Simulation summary

hybrid DFT (HSE06) run on Ca4Cu [Pm-3m], Li substituting for Cu, 1 in 8 finished: density of states N(E) averaged over approximately E_F ± 0.4 eV = 0.820 states/eV per atom
hybrid DFT (HSE06) run on orthorhombic SrSnS2 [No. 31] finished: calculated min. direct gap = 0.948 eV, hole eff. mass (directional harmonic avg.) = 0.170 m_0
r²SCAN+D3(BJ) run on monoclinic I [No. 5], neutral point defect V_I (site 1 of 4), 24 atoms/cell finished: M_tot per cell = 1 Bohr magnetons, largest on-site spin moment = 0.154 Bohr magnetons
MACE-MPA-0 (machine-learned potential) run on orthorhombic CuGa2AsSe2 [No. 36] finished: Hill shear modulus = 19.26 GPa, modulus of elasticity (Hill average) = 51.34 GPa, Poisson's ratio (Hill) = 0.333, longitudinal wave speed c_L in a polycrystal = 3.842 km/s, v_t (polycrystal) = 1.922 km/s, elastic Debye temperature θ_D = 225.2 K
DFT (r2SCAN) run on tetragonal Ta2WCo9 [No. 123], neutral point defect V_W, 48 atoms/cell finished: density of states N(E) averaged over approximately E_F ± 0.4 eV = 0.936 states/eV per atom
DFT (r2SCAN) run on tetragonal LaCu2SnSb [No. 129], (110) slab, 6.6 Å thick film (remark: doubtful: the cells may differ in a second way, such as a distortion that only some of them made, so their differences needn't come from the stated change) finished: surface energy γ = 0.9 J m-2
DFT (PBEsol) run on rhombohedral ordered Mg0.5Cd0.5S0.5Te0.5 [No. 160], (11-20) slab, 6.5 Å thick film finished: ionization energy = 5.5 eV
SOGGA run on monoclinic ordered In0.75Ga0.25As0.75Sb0.25 [No. 6], point defect Cd_In (next to 2 As and 2 Sb), 1/12 substitution finished: ΔE_sub = 0.5 eV
DFT (PBEsol) run on Hf6PdAs2 [P31m] finished: density of states N(E) averaged over approximately E_F ± 0.4 eV = 0.615 states/eV per atom
DFT (LDA) run on trigonal Hf3S2SeTe3 [No. 157], neutral point defect V_Te, 27-atom host supercell, chemical potentials taken from the elemental phases (remark: doubtful: it includes the strain energy of another functional's geometry) finished: formation enthalpy = 2.6 eV
PET-OMat-S (machine-learned potential) run on Cd2HgSeTe2 [Cmc21], Bi substituting for Se, 1 in 6 finished: ΔE_sub = 1.6 eV
DFT (r2SCAN) run on Co2AlSi [Fm-3m], As substituting for Si, 1 in 8 finished: ΔE_sub = 1.7 eV
r²SCAN+rVV10 run on monoclinic NbW4S8Se2 [No. 8], two-dimensional structure, N = 2 layers finished: mean nearest-neighbour distance = 2.424 Å, thickness d from the bottommost to the topmost atom = 9.679 Å, average interlayer spacing = 6.211 Å
hybrid DFT (HSE06) run on cubic LiZrNiIn [No. 216], neutral point defect In_Ni, 32 atoms/cell finished: calculated gap between the highest occupied and lowest unoccupied levels = 0.000 eV
r²SCAN+rVV10 run on CrMo2CN2 [P-6m2], S substituting for N, 1 in 8 finished: density of states N(E) averaged over approximately E_F ± 0.4 eV = 0.400 states/eV per atom, spin polarization near the Fermi level = 36.66 %, M_tot per cell = 7.673 Bohr magnetons, largest on-site spin moment = 2.196 Bohr magnetons
DFT (r2SCAN) run on NiAgZn4, thin film exposing the (100) face, ~13 Å thick ({001} of the parent tetragonal lattice), outermost Zn replaced by Cu finished: WF = 4.5 eV